DFT results

Na2Li9Ti19WB48 in P6mm, no. 183 by DFT-r2SCAN => E_form -0.87 eV atom⁻¹